Computed values

quartz (O2Si) (P3221, No. 154), Na-Hf pair (Na_i–Hf_Si), spin magnetic moments of 0 and 1 μB in charge states +1 and 0, respectively; HISS (remark: one charge is never the lowest (negative U); the carrier changes its orbital on the way; from an extrapolated curve; such barriers missed their lab check, and real ones can be far lower); classical e⁻ capture barrier (CCD curve crossing, q_initial = +1): 0.03 eV; ΔE_b for e⁻ capture (Marcus), initial charge state +1: 0.03 eV
freestanding ZrO2 membrane with (001) faces and 6 cation layers, derived from the monoclinic P21/c polymorph, 1 Hf_Zr in a bare 2×1 cell of 54 Å², dopants in the first cation layer; r2SCAN+rVV10 (remark: not checked against measurements); site-averaged hafnium effective coordination number: 5.0; average Hf bond length: 2.043 Å; average Bader charge on the hafnium atoms: 2.57 e; avg. bond-vector change (far from dopants): 0.00 Å
unpassivated AlN(10-10) surface, reaction MeOH → OMe* + H* (dissociative adsorption), surface supercell of 0.93 nm²; RPBE//r2SCAN+rVV10 (remark: r2SCAN+rVV10 missed its lab check on barriers); forward reaction barrier from the adsorbed state: 0.07 eV; TS energy vs. separated reactants: -0.87 eV; ΔE‡_rev: 1.53 eV
cubic O3Y2, Cu atom occupying an Y lattice site (Cu_Y), -1 charge state, spin-1/2, at the Y site with 6 O neighbors at an average distance of 2.28 Å, near-C1 symmetry; HSE06; combined contribution of all copper atoms to the net spin magnetisation: 0.74 electrons; combined contribution of all oxygen atoms to the net spin magnetisation: 0.25 electrons; combined contribution of all yttrium atoms to the net spin magnetisation: 0.01 electrons
C2SiTi3 (P63/mmc, No. 194), vacancy-mediated migration of La, substituting for Si, as a complex with a vacant Si site; optB86b-vdW on r2SCAN geometries (remark: not checked against measurements); vacancy–solute binding energy, positive for attraction: -0.05 eV
Mo(cyclo[CCHCHCHCH]) adsorbed on Si-terminated Mo3Si(110) precovered with 20.7 Si per nm², A = 1.35 nm²; rev-vdW-DF2 (remark: the surface itself rearranges; the layer rearranges into a lower form than its reference; an adsorbed state may be short-lived; the layer is metastable); closest Mo(ads)–Si(surf) contact: 2.45 Å; closest C(ads)–Si(surf) contact: 1.90 Å; longest intra-adsorbate Mo-C bond length: 2.38 Å; longest intra-adsorbate C-C bond length: 1.46 Å
rutile O2Ti, Ru atom occupying a Ti lattice site (Ru_Ti), spin magnetic moments of 1 and 0 μB in charge states -1 and -2, respectively; DD-r2SCAN (remark: depends on the cell's size; the host also self-traps holes; such barriers missed their lab check, and real ones can be far lower); hole capture barrier E_b (classical, CCD, initial charge state q = -2): 2.23 eV
amorphous In-Ga-Zn oxide (In:Ga:Zn = 1:3:6), O atom (of a hydroxyl; neighbours Zn at 1.95 Å (which has 3 O), Zn at 2.00 Å (4 O), Zn at 2.22 Å (5 O); H at 0.976 Å; 0.98 Å from the defect) at interstitial H (charge -1; as a hydroxyl; nearest metals Zn at 2.4 Å, Ga at 2.4 Å, Zn at 2.5 Å, Zn at 2.6 Å and Ga at 2.6 Å); LAK ΔSCF on r2SCAN geometries (remark: a learned potential made the glass; metals trap two of the electrons, and in HSE06 such forms are almost never as stable as charge +1; includes a lasting rearrangement of the glass; without the cell's charged background, about 0.2 eV higher per unit of positive charge); O 1s chemical shift in binding energy, referenced to the average of all O sites in the defect-free film: 0.67 eV
Sb2Te3, primary Sb recoil, Bi2Te3-type, 6 Te nearest neighbours, 140 atoms, 0 K, lattice fixed at r2SCAN+rVV10, PKA launched about 3° off [0001], 53° away from a bonded neighbour, passing 2.2 Å from the Te atom lying 4.8 Å ahead, one run with an 4.38 eV PKA; r2SCAN molecular dynamics; ΔE_pot at 82.1 fs (relative to the pristine crystal): 1.90 eV; ΔE_pot at 119.6 fs (relative to the pristine crystal): 2.60 eV; ΔE_pot at 172.1 fs (relative to the pristine crystal): 3.58 eV; ΔE_pot at 254.6 fs (relative to the pristine crystal): 2.30 eV; ΔE_pot at 382.1 fs (relative to the pristine crystal): 2.60 eV; ΔE_pot at 577.1 fs (relative to the pristine crystal): 2.89 eV
amorphous In-Zn oxide (In:Zn = 1:2), O atom (bonded to 2 In and 2 Zn; 2.88 Å from the defect) at an O vacancy holding one H (charge +1; as H on metal; the missing O was bonded to 3 Zn; nearest metals Zn at 1.7 Å, Zn at 1.8 Å, Zn at 2.7 Å, Zn at 2.9 Å and Zn at 3.2 Å); r2SCAN (remark: such values missed their lab check; a learned potential made the glass); electric quadrupole coupling constant C_Q of the O-17 nucleus: 5.28 MHz; electric-field-gradient (EFG) asymmetry η: 0.69
the reaction Ir(chd)* → Ir* + chd* on Ir(100), chd: 1,3-cyclohexadiene; optB88-vdW//rev-vdW-DF2 (remark: the same calculation in rev-vdW-DF2 missed its lab check; the barrier may be too low, as DFT didn't follow the whole path; the saddle is mainly another motion than the bond's breaking); forward barrier E_a,fwd, referenced to the adsorbed reactant: 1.10 eV
decomposition of surface-bound RuCl2(CO)3 to surface-bound RuCl(CO)3 and Cl on Ru(0001) with 13.8 coadsorbed Al atoms per nm², A = 1.02 nm²; harmonic transition-state theory on RPBE//rev-vdW-DF2 (remark: an adsorbed state may be short-lived; it may split as it lands; may be too fast, as any rise to the separated fragments isn't counted); log10 of the forward rate constant in s⁻¹ at 200 °C: 12.1; log10 of the forward rate constant in s⁻¹ at 300 °C: 12.2; log10 of the forward rate constant in s⁻¹ at 400 °C: 12.3
PtSe2/In2Te3 heterobilayer with polar α-In2Se3-type In2Te3, 2×2 overlayer on a (√3×√3)R30° polar substrate strained to fit, tetrahedral side up, substrate P↑ (toward PtSe2); r2SCAN+rVV10 (remark: not checked against measurements); valence band maximum relative to the vacuum above (at 0.40 of the way from Γ to K in the supercell's folded zone): -4.815 eV; fraction of the VBM probability density in layer 1 from the bottom: 100 %; fraction of the VBM probability density in layer 2 from the bottom: 0.00 %; conduction band minimum at M of the folded supercell zone, referenced to the vacuum above: -4.392 eV; fraction of the CBM state localized on layer 1 from the bottom: 6 %; fraction of the CBM state localized on layer 2 from the bottom: 94 %
reaction NiCp(NO)(g) + 2 SiH3N(CH3)2(g) → NiSi2(s) + 2 CH3NCH2(g) + 3/2 C2H2(g) + HCN(g) + CO(g) + 9/2 H2(g); ωB97M-V with measured sublimation enthalpies and rev-vdW-DF2's formation energy of the solid (remark: this method missed its lab check); change in enthalpy on reaction, ΔH, at 298 K: 2.59 eV
O vacancy near the interface of SiO2 on the (0001) and (000-1) faces of 4H-SiC, 3.1 Å into the amorphous SiO2 from interface 1, the Si face, (0001), of 4H-SiC against SiO2, total charge 0, reaction: Si-Si + a free H atom → Si• + H-Si, or a bridge of H; HSE06 + transition-state theory with a kT/h prefactor (remark: one path at one site in one model; not checked against measurements); base-10 logarithm of the reverse rate constant (s⁻¹) including zero-point energy at 125 °C: -12.0; base-10 logarithm of the reverse rate constant (s⁻¹) including zero-point energy at 400 °C: -1.6
monoclinic ZrO2 (P21/c), interstitial Zr, net spin 0 μB at charge +4 and 1 μB at charge +3; r2SCAN (remark: the host also self-traps holes; such barriers missed their lab check, and real ones can be far lower); hole capture barrier E_b (classical, CCD, initial charge state q = +3): 0.70 eV; E_b (Marcus), hole capture, q = +3: 0.64 eV
adsorbed CH2CNH on the Al/Cu-terminated (001) facet of the η2 phase of CuAl (lattice parameters a > c > b); rev-vdW-DF2 (remark: this method missed its lab check); E_ads (negative if bound): -2.81 eV; reaction energy to form it from the gases CH4, NH3 and H2: 1.49 eV
an In dangling bond (backed by two P and one O) near the interface of Al2O3 on In-terminated InP(001), 0.5 Å into the InP from interface 1, the upper cation-terminated (001) face of InP against Al2O3, total charge 0, reaction: In• + HCl → In-Cl + H; HISS (remark: one path at one site in one model; the released atom ends up bonded, not free; not checked against measurements); ΔE_IS vs. DB⁰ + HCl(g): -0.03 eV
cubic AsB, Ru in an interstitial position (Ru_i), ground-state configuration along the migration path; HSE06 (remark: not checked against measurements); diagonal component of the isotropic elastic dipole tensor, P_11 = P_22 = P_33 (charge state 0, positive for lattice expansion): 14.2 eV
interstitial B at the Σ9 (221)[1-10] symmetric tilt grain boundary in fluorite CoSi2, areal solute density 1/1.27 nm⁻²; RPBE (remark: not checked against measurements; it's nearly two separate defects in one place; on the faces it's nearly two separate defects); solute-induced change in the work of separation per solute atom in the Rice-Wang model, lowest-energy site on either fracture surface (negative = embrittling): -0.81 eV
CaF2 (Fm-3m), Rh on Ca's site; r2SCAN; net atomic charge of Rh from Bader analysis, defect charge state +3: 2.20 e; net atomic charge of Rh from Bader analysis, defect charge state +2: 2.02 e; net atomic charge of Rh from Bader analysis, defect charge state +1: 1.69 e; net atomic charge of Rh from Bader analysis, defect charge state 0: 1.42 e; net atomic charge of Rh from Bader analysis, defect charge state -1: 0.79 e; net atomic charge of Rh from Bader analysis, defect charge state -2: 0.10 e
HCOOH* → HCOO* + H* on Mo(321) precovered with 1.2 C6H6/nm², A = 1.67 nm²; r2SCAN+rVV10//rev-vdW-DF2 (remark: the same calculation in rev-vdW-DF2 missed its lab check on clean surfaces' barriers); forward barrier E_a,fwd, referenced to the adsorbed reactant: 0.53 eV; reverse activation energy relative to the separately adsorbed products: 2.01 eV
an N dangling bond (backed by three Ga) near the interface of Al2SiO5 on GaN(0001), 1.0 Å into the GaN from interface 2, the N face, (000-1), of GaN against Al2SiO5, total charge 0, reaction: N-H → bare N + H on a nearby anion; r2SCAN (remark: one path at one site in one model; the products have a lower arrangement; not checked against measurements); energy of the transition state relative to the final state: 0.11 eV; reaction energy, ΔE: 1.75 eV
AlMo3 (Pm-3n, No. 223), C in an interstitial position (C_i), lowest-energy site, C coordinated by 4 Mo and 2 Al, C from CH4 with H2 as by-product; r2SCAN+rVV10 on rescaled r2SCAN geometries (remark: not checked against measurements); heat of solution without zero-point correction: 3.83 eV; ΔE_sol (with r2SCAN ZPE correction): 3.27 eV
aqueous-phase hydrolytic cleavage of the Si–H bond of SiF3-H with H3O⁺ as the acid, 3 extra explicit H2O, [etchant] = 1 M, associative pathway; ωB97M-V/SMD//B3LYP-D4 (remark: this method missed its lab check; probably too high, as the hydronium must stay beside the bond); overall free-energy barrier ΔG‡ (25 °C, largest climb from the reactants or any earlier minimum): 105.3 kJ mol⁻¹; log₁₀(k_TST/s⁻¹) per bond (25 °C, [etchant] = 1 M): -5.7; Eyring log(k_2/M⁻¹ s⁻¹) per bond at 25 °C and infinite dilution: -5.7
diamond cubic Si (Fd-3m), Pt on Si's site next to interstitial Li, charge 0, spin 1/2, about C1 symmetry, nucleus: Si with 4 Si at 2.34 to 2.36 Å, 3.81 Å from the atom with the most spin; PBEsol on HSE06 geometries (remark: the ground state is unsure); integrated spin magnetization in the atom's Voronoi volume: 0.029 electrons
m-HfO2, Sr-S pair (Sr_Hf–S_O), defect charge -2, O site with CN = 3, host d(O–Hf) = 2.04–2.14 Å; r2SCAN (remark: such values missed their lab check); O 1s binding energy shift from the defect-free crystal in the initial-state approximation, for one atom 2.3 Å from the defect centre (lower value of 2 site types at this distance): -0.83 eV; initial-state O 1s core-level binding energy shift relative to the pristine crystal for an atom 2.3 Å from the defect center (higher value of 2 inequivalent site types at that distance): -0.76 eV; initial-state O 1s core-level binding energy shift relative to the pristine crystal for an atom 2.4 Å from the defect center: -0.90 eV; initial-state O 1s core-level binding energy shift relative to the pristine crystal for an atom 2.8 Å from the defect center: -1.01 eV; initial-state O 1s core-level binding energy shift relative to the pristine crystal for an atom 3.0 Å from the defect center: -0.53 eV; O 1s binding energy shift from the defect-free crystal in the initial-state approximation, for one atom 3.5 Å from the defect centre (lower value of 2 site types at this distance): -0.77 eV
wurtzite GaN alloyed with Sr and Sn at 16.7% and 16.7% of the cation sites, respectively, fully relaxed, single Ga32Sr8Sn8N48 SQS; LDA (remark: the same calculation in r2SCAN+rVV10 missed its lab check; the gap is narrow, which makes responses unsure); ε_∞ perpendicular to c: 7.02; optical dielectric constant along the c-axis: 7.24
H-covered Ge(001)-2×1, reaction SnCl4(g) + H* → SnCl3* + HCl(g) (exchange with a surface group; the two bonds swap partners) at a surface Sn atom next to Ge, 2.56 nm² cell; transition-state theory on HSE06-D3(BJ)//r2SCAN+rVV10 (remark: not checked against measurements); log10 of the reaction rate per free site in s⁻¹ from the gas at 1 Torr and 300 °C: -3.2; log10 of the reaction rate per free site in s⁻¹ from the gas at 1 Torr and 400 °C: -2.3; log10 of the reaction rate per free site in s⁻¹ from the gas at 1 Torr and 500 °C: -1.7; lg(k/s⁻¹), adsorbed state → TS, at 300 °C: 3.2; lg(k/s⁻¹), adsorbed state → TS, at 400 °C: 4.7; lg(k/s⁻¹), adsorbed state → TS, at 500 °C: 5.8
GaInO4Zn (P2/m, No. 10), vacancy-Hf pair (V_Ga–Hf_In), cations ordered, In site, first shell of 6 O with mean distance 2.19 Å, m_tot = 3 μB at q = +3 and 2 μB at q = +2; HSE06 + one-dimensional multiphonon theory (remark: the same atoms are lower as another defect; the spin is unsure; the carrier changes its orbital on the way; from an extrapolated curve; other routes probably dominate; such values missed their lab check badly, and real capture can be far faster); direct nonradiative multiphonon electron capture cross section at T = 300 K, initial charge state +3: 4e-18 cm²; direct nonradiative multiphonon electron capture cross section at T = 150 K, initial charge state +3: 3.3e-19 cm²; direct nonradiative multiphonon electron capture cross section at T = 450 K, initial charge state +3: 2.5e-17 cm²; electron capture coefficient C_n at 300 K by direct multiphonon capture, initial charge state +3: 9.2e-11 cm³/s; E_σ for electron capture near 300 K, initial charge state q = +3: 0.12 eV
Pb adatom on free-standing O-doped 1H-MoS2 monolayer (one upper-face S replaced by O), landing site when arriving from above; r2SCAN+rVV10; net Bader charge of Pb: 0.57 e; Hirshfeld spin population of Pb, N↑ − N↓: 1.08 μ_B; total magnetic moment: 2 μ_B; nearest-neighbor Pb–O distance: 2.34 Å
bilayer of H-MoSTe (S-Mo-Te from the bottom) in AbA AbA stacking, stacking sequence read from the bottom up, capital letters denote anions; r2SCAN+rVV10 (remark: not checked against measurements; rough, as the gap is nearly or fully closed); ΔE_tot w.r.t. AbA BcB stacking: 82.91 meV per unit cell; interlayer gap Δz between the interfacial atomic planes: 3.917 Å; electrostatic potential offset between vacuum plateaus (top minus bottom): 2612.7 mV